compound, symmetry, method, result
hafnium iodide (HfI2), "Pmn2_1, No. 31", HSE06, volume 35.0 Å³/atom
strontium nickel ruthenium oxide (Sr2NiRuO6), "Fm-3m, No. 225", r2SCAN+U, formation energy -2.08 eV/atom